{"compound": "Na2ZnSiS4", "space_group": "#7", "system": "in the unit cell of Ag2ZnSiS4", "method": "N12", "mean electron mass [m_e]": 0.37}
{"compound": "K5AgO2Te", "space_group": "#123", "method": "HISS", "calculated smallest direct gap [eV]": 3.206, "hole mass (harmonic mean over directions) [m_e]": 1.206, "shear modulus (Hill average) [GPa]": 11.20, "Young's modulus (Hill average) [GPa]": 29.18, "elastic constant C11 [GPa]": 44.42, "elastic constant C12 [GPa]": 9.58}
{"compound": "MoAu2", "space_group": "Cmcm", "method": "PET-OMat-S (machine-learned potential)", "remark": "without LO-TO splitting", "top optical phonon [cm-1]": 212}
{"compound": "Ba2ZnSeO6", "space_group": "#225", "method": "DFT-PBEsol", "volume [Å³/atom]": 12.6}
{"compound": "Ruddlesden–Popper Sr3V2O7", "space_group": "#139", "method": "hybrid DFT (HSE06)", "remark": "doubtful: the run may have ended in a false, metastable or unconverged electronic or spin state", "calculated band gap [eV]": 0.00}
{"compound": "Gd2WO6", "space_group": "#121", "method": "MVS", "mean electron mass [m_e]": 2.63}
{"compound": "Cu2HgSnS2Se2", "space_group": "#1", "system": "at 4 gigapascals", "method": "hybrid DFT (HSE06)", "calculated smallest direct gap [eV]": 0.537}
{"compound": "NiRh2Ge3", "space_group": "#164", "method": "DFT-PBEsol", "energy of formation [eV/atom]": -0.28}
{"compound": "fcc Ar", "space_group": "#225", "system": "at 4.5 gigapascals", "method": "DFT (LDA)", "calculated band gap [eV]": 8.62, "lab value": "Ar (fcc, Fm-3m) at ambient pressure: band gap = 14.2 eV"}
{"compound": "WC", "space_group": "#129", "method": "rVV10", "density of states within about 0.2 eV of the Fermi level [states/eV per atom]": 0.501, "mean Fermi velocity [10⁵ m/s]": 6.772}
{"compound": "AlGaTe2", "space_group": "P4/nmm", "method": "DFT (r2SCAN)", "remark": "doubtful: the k-mesh, or the interpolation on it, may be too coarse", "density of states within about 0.2 eV of the Fermi level [states/eV per atom]": 0.407}
{"compound": "BaRuO3", "space_group": "#11", "method": "HSEsol", "calculated smallest direct gap [eV]": 1.481, "shear modulus (Hill average) [GPa]": 66.54, "Young's modulus (Hill average) [GPa]": 172.8, "Poisson's ratio (Hill average)": 0.298, "longitudinal speed of sound in a polycrystal [km/s]": 5.700, "transverse speed of sound in a polycrystal [km/s]": 3.057}
{"compound": "VAl2", "space_group": "#139", "method": "hybrid DFT (HSE06)", "remark": "not the ground state", "calculated band gap [eV]": 0.00}
{"compound": "Zr3TiO8", "space_group": "#215", "system": "biaxially strained by -1.2% in the (001) plane", "method": "DFT-PBEsol", "remark": "doubtful", "hole mass (harmonic mean over directions) [m_e]": 2.370}
{"compound": "Cd3PdGa3Sn2", "space_group": "#189", "system": "in the unit cell of Mg3PdGa3Sn2", "method": "mBEEF", "remark": "doubtful", "density of states within about 0.2 eV of the Fermi level [states/eV per atom]": 0.424}
{"compound": "Ga2B2N3P", "space_group": "R3m", "method": "DFT (r2SCAN)", "energy of formation [eV/atom]": -0.50}